DFT results

Within PET-OMat-S+D3(BJ) (machine-learned potential), rhombohedral Ag1 Lu1 Se1 Te1 (space group R3m, no. 160) is found to have a bulk modulus of 59 GPa.

Within PBE, rhombohedral Mn2 Ni1 O6 Sn1 (space group R3, no. 146) ((0001) in-plane biaxial strain of +1.5%) is found to have a strain normal to the (0001) plane of -1.539 %.

D022-TiGa₃ ((100) in-plane biaxial strain of +0.8%) was studied in LAK, where its computed band gap equals 0.00 eV. Experiment gives unstrained TiGa3 (tetragonal, I4/mmm) a band gap of 0 eV (a metal, no gap).

Within revPBE, tetragonal Co2 Pd1 Pt1 Si2 (space group P4̄m2, no. 115) (+4.5% strain applied along the [001] axis) is found to have a computed band gap of 0.00 eV.

Within r2SCAN, orthorhombic Cu3 Nb1 S2 Se2 (space group Cmm2, no. 35) ((001) in-plane biaxial strain of -1%) is found to have a hole mass (harmonic mean over directions) of 0.677 m_e, an energy relative to the unstrained cell of 1.645 meV/atom and a mean in-plane stress, positive in tension of -1.079 GPa.

NaSe2NbO7 (space group Cmcm) was studied in PBE+D3(BJ), where its volume equals 13.9 Å³/atom.

Within r2SCAN+rVV10, ScPbPBr2 (space group P-6m2) is found to have a computed smallest direct gap of 1.325 eV.

trigonal La1 Lu1 O6 Y2 (space group P3m1, no. 156) was studied in HSE06@PBE, where its computed band gap equals 5.94 eV.

monoclinic Cd1 Hg2 Te3 (space group C2, no. 5) (-0.75% strain applied along the [100] axis) was studied in HSE06@PBE, where its computed smallest direct gap equals 1.080 eV.

orthorhombic Pb4 S2 Se1 Te1 (space group Pmm2, no. 25) was studied in rev-vdW-DF2, where its lowest optical phonon at the zone centre (negative if imaginary) equals -54.55 cm⁻¹.

Within MEAM (force field), Mg (space group R-3m) is found to have a shear modulus (Hill average) of 18.75 GPa, a Young's modulus (Hill average) of 48.11 GPa, an elastic constant C11 of 63.50 GPa, an elastic constant C12 of 26.11 GPa, an elastic constant C13 of 20.85 GPa and an elastic constant C33 of 69.87 GPa. In experiments on Mg (P63/mmc), the shear modulus is 17 GPa (approximate engineering value) and the Young's modulus is 43.6 GPa.

Within PBE+U, GdRuGa3 (space group Pm-3m) is found to have a lattice constant a of 6.475 Å.

Within GW (G0W0@PBEsol), Li3N (space group P6/mmm) (+0.5% biaxial strain in the (0001) plane) is found to have a computed smallest direct gap of 2.057 eV.

Within PBEsol, tetragonal Hg4 S3 Te1 (space group I4̄2m, no. 121) ((001) in-plane biaxial strain of +2.4%) is found to have a computed band gap of 0.00 eV.

TaNbC (space group P3m1) (-1.5% uniaxial strain along [0001]) was studied in PW91, where its computed band gap equals 0.00 eV.

orthorhombic Al1 As8 In7 (space group Pmm2, no. 25) ((001) in-plane biaxial strain of +4.5%) was studied in WC, where its computed band gap equals 0.00 eV.

trigonal S5 Sn2 Te3 W2 (space group P3m1, no. 156) ((0001) in-plane biaxial strain of +0.5%) was studied in r2SCAN+D3(BJ), where its density of states within about 0.4 eV of the Fermi level equals 0.219 states/eV per atom, its energy relative to the unstrained cell equals 0.662 meV/atom and its mean in-plane stress, positive in tension equals 0.965 GPa.

Within PBEsol, trigonal C8 Nb1 Si7 (space group P3m1, no. 156) ((0001) in-plane biaxial strain of +1.5%) is found to have an energy relative to the unstrained cell of 8.034 meV/atom and a mean in-plane stress, positive in tension of 7.797 GPa.

Within RPBE, tetragonal MgAlCH (space group P4/mmm, no. 123) (+0.75% strain applied along the [110] axis) is found to have a density of states within about 0.2 eV of the Fermi level of 0.113 states/eV per atom, an energy relative to the unstrained cell of 0.255 meV/atom and a uniaxial stress, positive in tension of 1.075 GPa.

rhombohedral Bi1 Co1 O3 (space group R3c, no. 161) ((0001) in-plane biaxial strain of -2%) was studied in LDA, where its energy relative to the unstrained cell equals 9.790 meV/atom and its mean in-plane stress, positive in tension equals -7.258 GPa.

Within GLLB-SC, CdZnTe2 (space group R3m) (-1% biaxial strain in the (0001) plane) is found to have a computed band gap of 1.20 eV.

Within PBE, ZrW2MoN4 (space group P2/m) (remark: doubtful: it includes the strain energy of another functional's geometry) is found to have a formation energy of -0.63 eV/atom.

tetragonal Nb1 O6 Sr2 Ti1 (space group P4/mmm, no. 123) ((110) in-plane biaxial strain of +1.2%) was studied in PBEsol, where its density of states within about 0.2 eV of the Fermi level equals 0.213 states/eV per atom, its energy relative to the unstrained cell equals 4.021 meV/atom and its mean in-plane stress, positive in tension equals 4.546 GPa.

Within PBE+SOC, L21 AuCuZn₂ is found to have a density of states within about 0.2 eV of the Fermi level of 0.235 states/eV per atom and a mean Fermi velocity of 13.45 10⁵ m/s.

Within PET-OMAD-S (machine-learned potential), B3Bi3N8 (space group P-6) (remark: without LO-TO splitting) is found to have a highest zone-center phonon of 1069 cm-1.

Within HSE06, tetragonal Cu1 Na1 Se1 (space group P4/nmm, no. 129) is found to have a computed band gap of 1.26 eV.

Within rVV10, alpha-SnO (space group P4/nmm, no. 129) ((001) in-plane biaxial strain of -2%) (remark: without LO-TO splitting) is found to have a highest zone-center phonon of 463 cm-1.

tetragonal O8 Si3 Ti1 (space group P4̄m2, no. 115) (ordered variant in Pmm2) was studied in r2SCAN, where its energy relative to the P-4m2 order equals 0.000 meV/atom.

Within PBEsol, Al8C4S3O (space group R3m) (+1.5% biaxial strain in the (0001) plane) (remark: doubtful) is found to have a hole mass (harmonic mean over directions) of 0.452 m_e.

Within revPBE, hexagonal O5 Sc2 Zn2 (space group P6₃/mmc, no. 194) (remark: doubtful) is found to have an electron effective mass of 0.35 m_e.

Within PBE, tetragonal Mo1 N2 V1 (space group P4/mmm, no. 123) (at p = 3 GPa) (remark: doubtful) is found to have a mean Fermi velocity of 3.903 10⁵ m/s and a largest spin moment on one atom of 0.496 μB.

tetragonal Ba2 N2 Zn1 (space group I4/mmm, no. 139) ((100) in-plane biaxial strain of -2%) was studied in MACE-MPA-0 (machine-learned potential), where its energy relative to the unstrained cell equals 6.484 meV/atom and its mean in-plane stress, positive in tension equals -2.311 GPa.